* CaN$_2$W in P6$_3$/mmc, hexagonal: QSGW lowest direct quasiparticle bandgap at the QSGW level 1.89 eV